crystal, case, method, remark, result
a-InGaZnO4, "Zn atom (neighbours O at 1.93, 1.96, 1.99 and 2.04 Å; nearest metal Ga at 2.97 Å; 2.04 Å from the defect) at an O vacancy (charge +2; the missing O was bonded to 1 In and 2 Zn; nearest metals Zn at 2.0 Å, In at 2.2 Å, Zn at 2.4 Å, Ga at 2.7 Å and Ga at 2.7 Å)", LAK ΔSCF on r2SCAN geometries, "not checked against measurements; a learned potential made the glass; without the cell's charged background, about 0.2 eV higher per unit of positive charge", Zn 2p binding energy relative to the average for zinc in the defect-free film 0.06 eV
gaseous SiCl3(O2CH), name: trichloro(formato)silane, binary-encounter-Bethe (BEB) theory on Hartree-Fock orbitals with an ωB97M-V threshold, not checked against measurements, total electron-impact ionization cross section at 12 eV 0.0500 Å²
V_S+NH defect near the interface of a-HfO2 on single-layer WS2, 1.5 Å into the monolayer WS2 from interface 1, TASK, one site in one model; one charge is only metastable; the passivant doesn't stay bonded at the defect; includes a wider rearrangement of the stack; the same calculation in HSE06 missed its lab check, (+2/+1) charge transition level above the VBM of monolayer WS2 -0.53 eV
amorphous In-Zn mixed oxide with a molar In-to-Zn ratio of 1:5, "O atom (of a hydroxyl; neighbours Zn at 2.02 Å (which has 4 O), Zn at 2.04 Å (4 O), Zn at 2.20 Å (5 O); H at 0.972 Å; 0.97 Å from the defect) at interstitial H (charge +1; as a hydroxyl; nearest metals Zn at 2.4 Å, Zn at 2.4 Å, Zn at 2.6 Å, Zn at 2.7 Å and Zn at 2.7 Å)", LAK with a full core hole on r2SCAN geometries, such values missed their lab check; a learned potential made the glass, "shift in the O K-edge absorption threshold with respect to the same atom without the defect 1.82 eV; O K-edge XANES centroid shift (same atom, with defect minus without) 0.70 eV"